First-principles data

interstitial H atom in the vicinity of the a-ZrO2/a-Al2O3 interface, distance to interface 2 = 5.8 Å, in a-ZrO2, CN(O) = 1 at q = +1, CN(Zr) = 2 at q = -1
functional: r2SCAN meta-GGA
remark: one site in one model; shallow levels aren't counted
thermodynamically stable charge state with EF at the valence band maximum of amorphous ZrO2: 1 e
defect charge state with the Fermi level at the conduction band edge of amorphous ZrO2: -1 e